Calculated properties

According to r²SCAN+U, Ca2YMoO6 (C2/m) has an elastic constant C11 of 250 GPa, an elastic constant C12 of 78.9 GPa, an elastic constant C13 of 114 GPa, an elastic constant C22 of 245 GPa, an elastic constant C23 of 111 GPa and an elastic constant C33 of 255 GPa.

At the r²SCAN+rVV10 level, In₂SnSe₅ (P1, triclinic) shows an elastic constant C44 of 11.6 GPa, an elastic constant C55 of 13.6 GPa, an elastic constant C66 of 11.0 GPa, an elastic constant C14 of -5.4 GPa, an elastic constant C15 of 7.3 GPa and an elastic constant C16 of 0.7 GPa.

At the r²SCAN+U level, Fe3F8·2H2O (P-1) shows an elastic constant C24 of 4.5 GPa, an elastic constant C25 of 4.5 GPa, an elastic constant C26 of -9.5 GPa, an elastic constant C34 of 1.5 GPa, an elastic constant C35 of 1.3 GPa and an elastic constant C36 of -18.2 GPa.

At the DFT (r2SCAN) level, CaCuP₄O₁₂ (C2/c, monoclinic) shows an elastic constant C46 of 10.8 GPa.

According to r²SCAN+rVV10, MgHg2Te3 (Cmc21) has an elastic constant C11 of 57.4 GPa, an elastic constant C12 of 35.1 GPa, an elastic constant C13 of 27.7 GPa, an elastic constant C22 of 58.1 GPa, an elastic constant C23 of 28.3 GPa and an elastic constant C33 of 71.4 GPa.

At the DFT (r2SCAN) level, NdRh₂P₂ (P4/nmm, tetragonal) shows an elastic constant C11 of 251 GPa, an elastic constant C12 of 118 GPa, an elastic constant C13 of 129 GPa, an elastic constant C33 of 267 GPa, an elastic constant C44 of 85.7 GPa and an elastic constant C66 of 67.7 GPa.

At the r²SCAN+rVV10 level, Cs2RbK2CuSb2 (R-3m) shows an elastic constant C11 of 34.8 GPa, an elastic constant C12 of 11.9 GPa, an elastic constant C13 of 4.1 GPa, an elastic constant C33 of 47.7 GPa, an elastic constant C44 of 6.6 GPa and an elastic constant C14 of 4.7 GPa.

At the r²SCAN+rVV10 level, BaZrPd₂Sb₂ (P-3m1, trigonal) shows an elastic constant C11 of 151 GPa, an elastic constant C12 of 80.2 GPa, an elastic constant C13 of 42.8 GPa, an elastic constant C33 of 94.2 GPa, an elastic constant C44 of 27.6 GPa and an elastic constant C14 of 27.2 GPa.

According to DFT (r2SCAN), MnNi₂Rh₅ (I4/mmm, tetragonal) has an elastic constant C11 of 335 GPa, an elastic constant C12 of 169 GPa, an elastic constant C13 of 176 GPa, an elastic constant C33 of 310 GPa, an elastic constant C44 of 154 GPa and an elastic constant C66 of 136 GPa.

At the DFT (r2SCAN) level, ZnGaAl₄ (P2₁/m, monoclinic) shows an elastic constant C44 of 29.3 GPa, an elastic constant C55 of 27.2 GPa, an elastic constant C66 of 27.0 GPa, an elastic constant C15 of -0.4 GPa, an elastic constant C25 of -0.8 GPa and an elastic constant C35 of -1.5 GPa.

According to DFT (r2SCAN), LaAu₆Al₄ (P-6m2, hexagonal) has an elastic constant C11 of 177 GPa, an elastic constant C12 of 107 GPa, an elastic constant C13 of 86.1 GPa, an elastic constant C33 of 178 GPa and an elastic constant C44 of 39.6 GPa.

At the r²SCAN+rVV10 level, Hg₂ReO₅ (P-1, triclinic) shows an elastic constant C24 of 6.0 GPa, an elastic constant C25 of 4.1 GPa, an elastic constant C26 of -4.2 GPa, an elastic constant C34 of 14.7 GPa, an elastic constant C35 of 2.6 GPa and an elastic constant C36 of -3.1 GPa.

According to DFT (r2SCAN), Mg₅Pd₄Ga (P4/mmm, tetragonal) has an elastic constant C11 of 105 GPa, an elastic constant C12 of 97.1 GPa, an elastic constant C13 of 72.6 GPa, an elastic constant C33 of 116 GPa, an elastic constant C44 of 60.5 GPa and an elastic constant C66 of 57.3 GPa.

According to DFT (r2SCAN), Mg₄Rh₂AgAu (R-3m, rhombohedral) (remark: elastically unstable) has an elastic constant C11 of 171 GPa, an elastic constant C12 of 86.0 GPa, an elastic constant C13 of 58.5 GPa, an elastic constant C33 of 198 GPa, an elastic constant C44 of 15.4 GPa and an elastic constant C14 of -38.2 GPa.

According to DFT (r2SCAN), Zr2ON2 (P1) has an elastic constant C11 of 356 GPa, an elastic constant C12 of 145 GPa, an elastic constant C13 of 143 GPa, an elastic constant C22 of 346 GPa, an elastic constant C23 of 142 GPa and an elastic constant C33 of 344 GPa.

At the r²SCAN+rVV10 level, C₁₂H₁₄O₂S (P-1, triclinic) shows an elastic constant C24 of 1.1 GPa, an elastic constant C25 of 0.4 GPa, an elastic constant C26 of 6.3 GPa, an elastic constant C34 of 0.6 GPa, an elastic constant C35 of 2.5 GPa and an elastic constant C36 of -1.1 GPa.